Computed values

amorphous Al2O3 with 7.2 F per nm², surface Al atom (bonded to F and 3 O, and to C of the adsorbate; 1.4 Å below the adsorbate-free surface's top heavy atom) beside intact adsorbed GaEt3, coverage 0.90 per nm² / r2SCAN on r2SCAN+rVV10 geometries (remark: one small patch, and a learned potential made the glass; the surface is metastable, as it has a lower form; a bond of the surface opens) / ground-state QTAIM charge of Al 2.49 e / q_Bader(Al) with the core hole (hole charge included) 2.78 e
clean Al(111), surface Al atom (bonded to 8 Al, and to C of the adsorbate; 0.2 Å above the adsorbate-free surface's top heavy atom; one of 2 alike) beside the adsorbed product of the step Me* → CH2* + H* (earlier: Me is adsorbed alone), adsorption density 0.91 nm⁻² / r2SCAN on r2SCAN+rVV10 geometries (remark: the product may have lower forms) / ground-state QTAIM charge of Al 0.87 e / q_Bader(Al) with the core hole (hole charge included) -0.48 e / initial-state Al 2p3/2 CLS range over like atoms (max − min) 0.17 eV
2H-AlN, Ga–Sc complex (Ga_{Al}–Sc_{Al}), net charge 0 e / r2SCAN / average Bader charge of 2 Al atoms 3.9 Å from the defect center 2.42 e / Q_N (Bader, single atom at r = 4.3 Å from the defect centre) -2.41 e / average Bader charge of 4 Al atoms 4.5 Å from the defect center 2.41 e / Q_Al (Bader, single atom at r = 6.2 Å from the defect centre) 2.41 e